DFT results

[HSE06 on r²SCAN geometries] amorphous In-Ga-Zn oxide (In:Ga:Zn = 1:1:4), Zn atom (bonded to 4 O; 3.12 Å from the defect) at interstitial H (charge -1; as a hydroxyl; nearest metals Zn at 2.5 Å, Zn at 2.5 Å, Zn at 2.5 Å, Zn at 2.6 Å and Zn at 3.1 Å) (remark: such values missed their lab check; a learned potential made the glass; metals trap two of the electrons, and in HSE06 such forms are almost never as stable as charge +1): zinc-67 quadrupolar coupling C_Q = 19.5 MHz
[r²SCAN+rVV10] monoclinic (P21/c) HfO2 with N on 3.12% of the anion sites and compensating vacancies on 1.56% of the O sites, stress-free, Hf32O61N2 cell: Born effective charge Z* of Hf (average) = 5.10 e, Born effective charge Z* of N (average) = -3.08 e, Born effective charge Z* of O (average) = -2.57 e
[r²SCAN+rVV10 with PBEsol's Born charges and ε∞] rutile-phase TiO2 with 1 substitutional Si on the Ti sublattice per 8-formula-unit supercell, single-domain (101) thin film with in-plane lattice fixed to that of IrO2, P-1 structure, axes as in undistorted rutile, 0 K, constant-strain conditions (remark: this method missed its lab check; undoped rutile TiO2 comes out much too soft): large-signal out-of-plane permittivity over ±1 MV/cm = 110, induced out-of-plane polarisation at a field of 1 MV/cm = 9.65 μC/cm2, stored energy density at an out-of-plane field of 1 MV/cm = 4.73 J/cm³
[r²SCAN-D4//ωB97X-D3(BJ)] the gas-phase ion-pair formation e⁻ + AlMe(tBu) → AlMe⁺ + tBu⁻ + e⁻ (remark: not checked against measurements): thermodynamic energy threshold E_thr at 0 K = 9.16 eV
[r2SCAN] amorphous InGaZnO4 of low density (4.75 g/cm³), O atom (bonded to 1 Ga and 2 Zn at 1.81 to 1.99 Å), defect-free, quenched sample 6 (remark: such values missed their lab check; a learned potential made the glass): ¹⁷O C_Q = 5.40 MHz, quadrupolar asymmetry parameter η_Q = 0.44
[r²SCAN+rVV10//rev-vdW-DF2] surface reaction CCCCC_ads → CCC_ads + C2_ads at the Al/Rh-terminated (110) surface of RhAl (remark: not checked against measurements): energy change of the surface reaction, each species adsorbed on its own = 0.21 eV
[r²SCAN+rVV10] α-cristobalite SiO2(101) with 4.9 single silanols per nm², etch step (*O)2TiF2 + HF(g) → (*O)TiF3 + *OH (HF breaking the Ti-O back bond; once the site has reacted with 1 HF; Ti in place of the reacting Si atom; the site also has a dative bond to *OH), 1.63 nm² cell (remark: not checked against measurements; other bonds change too): reaction energy at the most favourable site found (product relative to separated reactants) = -0.59 eV
[r2SCAN] Hf2Al3 (Fdd2), r2SCAN structure, axes c < a < b: ballistic conductance per unit area across the (111) plane = 0.449 ×10¹⁵ S/m²
[LC-ωPBE-D3(BJ)/SMD//B3LYP-D4 with no outer waters] reaction [In(C2H8N2)(H2O)4]³⁺ + C2H8N2 ⇌ [In(C2H8N2)2(H2O)2]³⁺ + 2 H2O in aqueous solution, ligand, in any protonation state: ethylenediamine (remark: the same calculation in ωB97M-V/SMD missed its lab check; the method's mean absolute error on like measurements is 8.8 log units): log₁₀ K_bind (25 °C) = 17.4
[HSE06 on r²SCAN+rVV10 geometries] a 4-layer stack of BN in Ab Ca Bc Cb stacking, sites lettered from the bottom, anions in capitals (remark: not checked against measurements): calculated band gap E_g = 5.6 eV
[(RPA+rSE)@PBEsol//r²SCAN+rVV10] Si0.5Ge0.5(100)-(2×1), with one Cl on each dimer atom, after replacing 4.9 Cl per nm² by F, reaction Cl(surface) + HF(g) → F(surface) + HCl(g), 1.23 nm² cell (remark: r2SCAN+rVV10 missed its lab check on metals; a rebuilt layer, which a real surface needn't reach; one random arrangement of the alloy): avg. reaction energy, zero to current coverage = -0.09 eV
[rev-vdW-DF2 on r²SCAN+rVV10 geometries] fluorinated silicate glass (SiOF) containing 7 at.% F (Si36F8O68 cell), reaction Si-O + HF → Si-F + H-O of one molecule with one Si-O bond, at one Si–O–Si linkage of 123°, 1.63 Å breaking bond selected for a low-energy final state, target Si bonded to 4 O, leaving O to 2 Si (remark: barely checked against measurements; the glass is a bond-switching model; probably about 0.2 eV too low, to judge by coupled cluster on molecules): energy of the transition state with respect to the separated reactants (free molecule and glass) = 0.71 eV, transition-state energy above the molecule's lowest state beside the bond = 1.04 eV
[PBE0-D3(BJ) on r²SCAN+rVV10 geometries] amorphous Si52N56H16 (a model of Si-rich SiN:H at 13 at.% H concentration), reaction Si-Si + H2O → Si-OH + H-Si of one molecule with one Si-Si bond, at one representative 2.34 Å bond, attacked Si coordinated to 3 N and 1 Si, leaving Si coordinated to 2 N and 2 Si at 98°, 118° and 121° to that bond (remark: the same calculation in r2SCAN+rVV10 missed its lab check on reaction energies; the glass is a bond-switching model): ΔE_r with respect to the isolated gas molecule and the empty glass host (exothermic if < 0) = 0.13 eV
[ωB97M-V/SMD//B3LYP-D4] the aqueous cleavage of the Si-Ge bond of SiH2(OH)-Ge(SiH3)3 (a cluster model of SiGe) by HF, 3 further explicit waters, etchant at 1 mol/L, associative path (remark: this method missed its lab check; the vibrations don't confirm a saddle): electronic energy of the second transition state (Si–Ge bond breaking) with respect to the isolated reactants = -19.2 kJ/mol
[RPBE//rev-vdW-DF2] the reaction CH3CH2CH3* → CH3CHCH3* + H* on Co/Si-terminated CoSi(100): saddle-point energy with respect to the gaseous reactant = 1.05 eV
[r²SCAN ΔSCF on r²SCAN+rVV10 geometries] β-Si3N4(0001) (6.0 NH2/nm², 6.0 NH/nm²), S atom (bonded to N of the surface; accepting 2 H bonds from N) of adsorbed atomic S, 0.67 nm⁻² coverage (remark: not checked against measurements; at best metastable, as a reacted form is lower): S 2p3/2 core-level shift with respect to S bound to 2 H atoms in gaseous H2S = -5.06 eV, S 2p3/2 initial-state shift vs. S bound to 2 H in H2S(g) = -2.79 eV, final-state component ΔE_final of the S 2p3/2 shift from S bonded to 2 H in H2S gas = -2.27 eV
[RPBE ΔSCF on r²SCAN+rVV10 geometries] bare TiN(100), Ru atom (bonded to 7 C) of intact adsorbed tricarbonyl(1,3-cyclohexadiene)ruthenium, coverage 0.86 per nm² (remark: its lab check passed, but had no case like this; its calibration, in a metal, may not carry over; less sure for a transition metal in a compound): Ru 3d5/2 core-electron binding energy (CEBE) from E_F on a scale anchored to one measured line = 281.72 eV
[HSE06] hydrogen in place of oxygen in a stack of (010)-oriented monoclinic HfO2 between (110)-oriented molybdenum electrodes with 5.6 additional oxygen atoms per square nanometer, site in the monoclinic-phase HfO2 film with 3 Hf bonds, 9.8 Å from the electrode's outermost plane at interface 1, 9.4×10¹³ cm⁻² (remark: one site in one model; not checked against measurements): E_f(E_F,electrode) relative to molecular H2 and molecular O2 = 5.10 eV
[HSE06] Sn on In's site beside a vacancy of Se in free-standing monolayer InSe (remark: a lower bound, as the guest's own compounds aren't counted; not checked against measurements): uncharged-defect formation energy (In-rich, μ_Sn from bulk α-Sn) = 1.91 eV, uncharged-defect formation energy (Se-rich, μ_Sn from bulk α-Sn) = 1.91 eV
[transition-state theory on rev-vdW-DF2//r²SCAN+rVV10 (no better than guessing on published processes)] bare Cu(111) against ZrO2(-111) (monoclinic, hydroxylated, 4.5 bridging OH per nm²), initial uptake of HfI4 with no inhibitor, precursor partial pressure 10 Pa (remark: this method missed its lab check on sticking probabilities; first steps on ideal surfaces, not a film's selectivity; this approach missed its lab check on selectivity; uptake on Cu(111) may be too high; uptake on ZrO2 may be too high): log10 of the relative uptake rate on Cu(111) versus ZrO2 at 150 °C = 0.0, log10 of the relative uptake rate on Cu(111) versus ZrO2 at 250 °C = 0.0, log10 of the relative uptake rate on Cu(111) versus ZrO2 at 350 °C = -0.9
[PBE0-D3(BJ)//ωB97X-D3(BJ)] gas-phase DEA reaction IrO2(OH)2 + e⁻ → IrO(OH)2⁻ + O (remark: not checked against measurements; a ground state's spin is unsure): thermodynamic energy threshold E_thr at 0 K = 1.53 eV
[PBE0-D3(BJ)//ωB97X-D3(BJ)] the gas-phase dissociative ionization e⁻ + tmeda → CH3NCH2CH2N(CH3)2⁺ (rearranged) + CH3 + 2 e⁻, parent molecule: tetramethylethylenediamine: thermodynamic energy threshold E_thr at 0 K = 7.95 eV
[PBE0-D3(BJ)] gaseous Rh(allyl)(chd), chd: 1,3-cyclohexadiene: total dipole moment = 0.71 D, ε_HOMO = -5.72 eV, calculated E_LUMO − E_HOMO = 4.62 eV, ZPE = 512.0 kJ/mol, standard absolute molar entropy, 298 K = 409 J/(mol K), harmonic IR peak position of the most intense band = 3026 cm-1
[r²SCAN+rVV10] one Nb atom on defect-free freestanding single-layer GaS, activated state for permeation through the membrane (remark: the spin state depends on the k-mesh; the top is a crossing of two electronic states; the highest hop lies on one face, not in the crossing): Hirshfeld magnetic moment of Nb = 3.53 Bohr magnetons, total magnetization = 3 Bohr magnetons
[r²SCAN + Boltzmann transport] hcp Ru(0001) roughened by a half-monolayer strip of its own atoms between two straight steps, step spacing ≈ 14.1 Å, surface cell area 76 Å² (remark: this method missed its lab check): 1 − p, with p the Fuchs specularity parameter (0 for specular reflection) = 0.452, one surface's contribution to (ρ − ρ_0)d in a thick film, averaged over all current directions = 3.23 μΩ cm nm, (ρ − ρ_bulk)·t per surface of a thick film (current along [11-20], ∥ steps) = 1.88 μΩ cm nm, excess resistivity–thickness product per surface in the thick-film limit, with current along [1-100] normal to the step edges = 4.60 μΩ cm nm
[r²SCAN + Boltzmann transport with a constant relaxation time] Ta2V3Si (P63/mmc), r2SCAN structure (remark: this method missed its lab check on Hall coefficients for a constant mean free path): ordinary R_H (B ∥ a, B → 0, 295 K) = 3.85 ×10⁻¹⁰ m³/C, ordinary Hall coefficient R_0 in the low-field limit (T = 295 K, H ∥ c, negative for electrons) = -0.694 ×10⁻¹⁰ m³/C, direction-averaged ordinary low-field Hall coefficient R_H at 295 K (negative for electrons) = 2.34 ×10⁻¹⁰ m³/C
[r2SCAN] interstitial hydrogen in amorphous indium gallium zinc oxide (In:Ga:Zn = 2:1:2), structure 1, 161 atoms per cell (remark: a learned potential made the glass; not checked against measurements; the RPA puts such levels lower in energy; the trap may ionise in a larger cell): E_CBM − ε(+1/-1), each charge state in its own ground-state site = -0.88 eV
[PBE0-D3(BJ) on r²SCAN+rVV10 geometries] amorphous Si2N2O, reaction Si-N + H2 → Si-H + H-N of one molecule with one Si-N bond, at one 1.77 Å bond picked for a low transition state, with the attacked Si bonded to 4 N, and the leaving N to 3 Si at angles of 120° and 132° to the bond (remark: barely checked against measurements; a learned potential made the glass; other bonds change too; probably about 0.2 eV too low, to judge by coupled cluster on molecules; the highest of 2 saddles): energy of the transition state with respect to the separated reactants (free molecule and glass) = 1.09 eV, transition-state energy above the molecule's lowest state beside the bond = 0.63 eV
[HSE06-D3(BJ)//r²SCAN+rVV10] amorphous HfO2 film surface with an areal OH density of 6.7/nm², phenylphosphonic acid adsorbed, 1.19 nm² supercell (remark: not checked against measurements; one patch of a glass that a learned potential made): energy of molecular adsorption, with negative values meaning bound = -2.25 eV
[r2SCAN] heavily antimony-doped 4H-SiC (P6_3mc) with 1.56% silicon-site substitution (7.6×10²⁰ cm⁻³), periodic neutral impurity centers of 3m symmetry, hexagonal site with a first shell of 4 C, pristine r2SCAN lattice vectors, non-SOC calculation (remark: not checked against measurements; another form is close in energy, and other methods may prefer it): E_F relative to the CB edge (undoped host, equal number of excess electrons, jellium countercharge) = 0.290 eV
[rev-vdW-DF2] HCN adsorbed on Rh(111) precovered with 2.0 CN per nm², 1.01 nm² cell: shortest C–Rh bond length between adsorbate and surface = 2.01 Å, shortest N–Rh bond length between adsorbate and surface = 1.99 Å, r(C–H) within the adsorbate = 1.10 Å, r(C–N) within the adsorbate = 1.31 Å
[ωB97M(2) with measured sublimation enthalpies and rev-vdW-DF2's formation energy of the solid] reaction NbCl5(gas) + 9/2 SiH3CH3(gas) ⟶ NbSi2(solid) + 5/2 SiCl2(gas) + 27/4 H2(gas) + 9/2 CH3(gas) (remark: the same calculation in ωB97M-V missed its lab check): Δ_rH(298 K) = 10.11 eV